PBEsol gives Sn4S5Se3 (Cm, #8) ((001)-plane biaxial strain: -2.4%, cell clamped out of plane) (remark: doubtful: the gap is so narrow that the bands may be inverted) an effective mass of electrons of 0.28 m₀.
r²SCAN+D3(BJ)-ATM gives Bi4O3Te3 (C2, #5) an E_form of -0.57 eV/atom.
MACE-MPA-0 (machine-learned potential) gives Bi2Ga2Al2O9 (Pbam) a V/N of 12.9 Å3/atom.
MACE-MPA-0 (machine-learned potential) gives FeNiB (Fmmm, #69) (under biaxial strain of -0.5% in the (100) plane) a V/N of 8.9 Å3/atom.
PBEsol predicts that tantalum(III) nitride (P63/mmc, #194) has a DOS within ~0.2 eV of E_F of 0.252 states/eV per atom.
r²SCAN+rVV10 gives Sc5Al3N8 (R-3m, #166) a hole effective mass (harmonic mean over directions) of 0.447 m₀.
PBEsol predicts that scandium monophosphide (P63/mmc, #194) has a softest optical mode frequency at q = 0 (negative if unstable) of 112.2 cm-1.
LDA gives LiBrF (I4/mmm, #139) a V/N of 16.1 Å3/atom.